Calculated properties

r2SCAN+D4 gives C13H6S12 (P-1) a directional harmonic mean hole mass ⟨1/m_h*⟩⁻¹ of 1.276 m0.

r²SCAN gives CdMgSeTe (R3m) a directional harmonic mean hole mass ⟨1/m_h*⟩⁻¹ of 0.316 m0.

revTPSS predicts that CdPb₄S₄Te (#87) (remark: doubtful) has a directional harmonic mean hole mass ⟨1/m_h*⟩⁻¹ of 0.436 m0.

AM05 predicts that Zr₂HfSiO₈ (#59) (remark: doubtful) has an electron effective mass of 1.00 m0.

r²SCAN predicts that InTi₂Te₄ (#10) has a ⟨d⟩ from the Ti site to its 6 NNs of 2.789 Å.

r2SCAN+D3(BJ) gives ordered BiSbSe₀.₅Te₂.₅ (#8) (under +1.5% shear between [100] and [010]) an elastic strain energy of 0.635 meV/atom and a shear stress τ of 0.415 GPa.

r²SCAN predicts that tantalum (Ta) (#229) has a D(E) averaged from about 0.2 eV below to about 0.2 eV above E_F of 1.278 states/eV per atom, a mean Fermi velocity ⟨v_F⟩ of 6.135 10⁵ m/s and an energy difference ΔE with respect to the Cccm phase of -94.30 meV/atom.

HSE06+D3 gives C₈H₄N₂ (#14) (external pressure of 1 GPa) a calculated lowest direct band-gap energy E_dir of 4.147 eV.